Simulation summary

[r²SCAN] TiWMoCo (space group Imm2), +1% uniaxial strain along [010]: N(E) within ~0.2 eV of EF = 0.717 states/eV per atom, mean carrier speed at the Fermi energy = 4.170 10⁵ m/s, spin polarization P close to the Fermi level = 22.58 %, maximum atom-resolved spin moment = 1.519 μ_B